DFT results

crystal, space group, case, method, remark, result
Ba₂CaO₃, #164, point defect Fᵢ, r²SCAN, -, binding energy of one added F atom 1.93 eV; volume that one added F atom takes up 29.0 Å³; change of the cell's net moment with one F atom added 1 μB
Cd₅HgO₆, #12, point defect Fᵢ, r²SCAN, with the framework broken, binding energy of one added F atom -0.03 eV
CdHg₃Te₄, #215, point defect Fᵢ, r2SCAN+rVV10, -, binding energy of one added F atom 2.01 eV; volume that one added F atom takes up -3.5 Å³; change of the cell's net moment with one F atom added 0.00 μB
Mo₃NZn₃, #227, point defect Fᵢ, r²SCAN, -, binding energy of one added F atom -0.48 eV; volume that one added F atom takes up 14.3 Å³; change of the cell's net moment with one F atom added 0.00 μB
MgHg2Cd2Te5, I-4m2, interstitial F, r2SCAN+rVV10, may include the filling of a band, binding energy of one added F atom 3.18 eV
BiGe₅La₈, #82, point defect Fᵢ, r²SCAN, -, binding energy of one added F atom 4.91 eV; volume that one added F atom takes up 15.2 Å³; change of the cell's net moment with one F atom added 1.13 μB
Rh₄TaZn₃, #123, point defect Fᵢ, r²SCAN, -, binding energy of one added F atom -1.05 eV; volume that one added F atom takes up 15.1 Å³; change of the cell's net moment with one F atom added 0.00 μB
Zr4CN3, R-3m, interstitial F, r²SCAN, -, binding energy of one added F atom 0.62 eV; volume that one added F atom takes up 11.2 Å³; change of the cell's net moment with one F atom added 0.00 μB
C₂GaHf₄, #63, point defect Fᵢ, r²SCAN, -, binding energy of one added F atom 3.31 eV; volume that one added F atom takes up 7.5 Å³; change of the cell's net moment with one F atom added 0.00 μB
Hf2Te3, R-3, interstitial F, r²SCAN, -, binding energy of one added F atom 2.97 eV; volume that one added F atom takes up 18.5 Å³; change of the cell's net moment with one F atom added 0.00 μB
CHfTa, #62, point defect Fᵢ, r²SCAN, -, binding energy of one added F atom 2.52 eV; volume that one added F atom takes up 5.2 Å³; change of the cell's net moment with one F atom added 0.00 μB
Pt3Cu, Cmmm, interstitial F, r²SCAN, -, binding energy of one added F atom -0.30 eV; volume that one added F atom takes up 10.2 Å³; change of the cell's net moment with one F atom added 0.00 μB
Fe₅Ge, #164, point defect Fᵢ, r²SCAN, with a doubt in its output, binding energy of one added F atom -0.32 eV
NbW5, Cmmm, interstitial F, r²SCAN, -, binding energy of one added F atom -1.90 eV; volume that one added F atom takes up 11.7 Å³; change of the cell's net moment with one F atom added 0.00 μB
AlC₂Hf₃ MAX phase, -, point defect Fᵢ, r²SCAN, -, binding energy of one added F atom 3.79 eV; volume that one added F atom takes up 2.6 Å³; change of the cell's net moment with one F atom added 0.00 μB
AlInO₂, #166, point defect Fᵢ, r²SCAN, "with one O atom pushed out of its site, may include the filling of a band, with the framework broken", binding energy of one added F atom 1.20 eV